HSE06 with spin–orbit coupling predicts that a-Ti₀.₅₀Si₀.₅₀/Si contact sample 1 with interstitial S in the film (site 2, neighbors: 1 Ti, 4 Si) has an energy change on segregation from the bulk of -2.80 eV and a ΦBn shift of 0.07 eV.

r²SCAN (VASP, four layers) gives chemisorbed oxygen on Ir(111) with +3% lattice strain an O adsorption energy at 1/4 ML coverage of -2.01 eV and a Φ(1/4 ML) − Φ(clean) of 0.02 eV.

HSE06 with spin–orbit coupling predicts that substitutional P on Si site 4 of plane 3, with 4 Si nearest neighbors, in sample 14 of an amorphous Ti₀.₅₀Si₀.₅₀ contact to Si has an energy change on segregation from the bulk of -0.91 eV and a ΦBn shift of -0.110 eV.

r2SCAN predicts that Rh Σ9(221) GB (form II) has an excess volume of 0.359 Å and a RA product of 0.443 fΩ m².